In₂AlN₂P (space group P3m1, #156)
functional: DFT (r2SCAN)
heat of formation: -0.33 eV/atom

Sr₂HfS₄ (space group I4/mmm, #139)
functional: MACE-MPA-0 (machine-learned potential)
heat of formation: -1.84 eV/atom

Ca2CuZn6 (space group P-3m1)
functional: optB88-vdW
heat of formation: -0.24 eV/atom

Ni₅ZnSe (space group P4/mmm, #123)
functional: DFT (LDA)
heat of formation: -0.09 eV/atom